Calculated properties

| Crystal | Symmetry | System | Theory | Result |
|---|---|---|---|---|
| Hg0.743Zn0.257Se | F-43m | random alloy | hybrid DFT (HSE06) | computed band-gap energy 0.4 eV |
| LiN3 | C2/m | neutral Li vacancy defect (Vac_Li), Li-rich | DFT (r2SCAN) | defect formation energy 2.4 eV |
| CoLaB | P4/nmm | - | r2SCAN+rVV10 | E_exf 75.6 meV/Å²; E_exfoliation 161 meV atom⁻¹; density of states D(EF) of the free-standing layer 0.69 per eV per atom; single-layer work function Φ 3.20 eV; single-layer total magnetization 0.48 μB per formula unit |
| ZnLaSbO | P4/nmm | Zr replacing La (Zr_La) | r2SCAN with HSE06 band edges | N_unpaired (q = +1) 0.00; N_unpaired (q = 0) 1 |
| BiAgCa2S4 | Fmm2 | antisite Ca on the Ag sublattice (Ca_Ag), in the growth regime where the defect forms most readily | r2SCAN with HSE06 band edges | defect formation energy at the valence band maximum (q = +1) -0.74 eV; defect formation energy at the valence band maximum (q = 0) 0.56 eV |
| ScAgSe2 | P-3m1 | Mg replacing Sc (Mg_Sc) | hybrid DFT (HSE06) | trap level Et − Ev (0/1−) 0.01 eV; trap depth Ec − Et (0/1−) 1.51 eV |
| Nb2Ni4O9 | Pbcn | (100)-oriented surface, terminated by Ni2O2 over O | r2SCAN+U | computed forbidden gap width at the crystal surface 2.31 eV |
| Mn4Co3 | R-3 | (10-11) surface, ending in half a plane of Mn over Mn and Co | DFT (r2SCAN) | magnetization integrated within the sphere around each topmost Mn atom 4.09 μ_B; magnetization integrated within the sphere around each topmost Co atom 1.75 μ_B |